Q: What does mBJ give for MgPbS2 (P3m1)?
A: The hole mass (harmonic mean over directions) is 0.753 m_e.

Task: estimate the LDA result for BeHgS2 (P3m1).
Answer: volume 18.2 Å³/atom

Task: estimate the PBE result for TiHfSi4 (F222).
Answer: longest distance from Ti to its first shell of neighbours 2.907 Å

Task: estimate the PBE result for MnCrSc (Amm2).
Answer: lattice constant a 8.003 Å, lattice constant b 4.998 Å and lattice constant c 8.631 Å

Experimentally, unstrained GaS (β, P63/mmc) has a highest zone-centre phonon of 357.6 cm⁻¹ (298 K, A1g mode, Raman).
Task: estimate the LDA result for β-GaS (P63/mmc) (+4.5% biaxial strain in the (0001) plane) (remark: without LO-TO splitting).
Answer: highest zone-center phonon frequency 339 cm-1

Q: What does r2SCAN give for SnSi2CGe2 (Cm) (-1.2% biaxial strain in the (001) plane)?
A: The volume is 18.6 Å³/atom.

Q: What does PBEsol give for SnHfO4 (P21/m)?
A: The density is 8.637 g/cm³, the mean distance to the nearest neighbour is 2.040 Å, the lattice constant a is 5.440 Å, the lattice constant b is 3.454 Å, the lattice constant c is 7.530 Å and the β of the conventional cell is 101.0 °.

Task: estimate the PBE result for CoRh7Ru6 (P3m1) (-1% (0001) biaxial strain).
Answer: density of states within about 0.4 eV of the Fermi level 1.195 states/eV per atom, spin polarisation near the Fermi level -0.80 %, largest spin moment on one atom 1.512 μB, energy relative to the unstrained cell 5.280 meV/atom and mean in-plane stress, positive in tension -5.942 GPa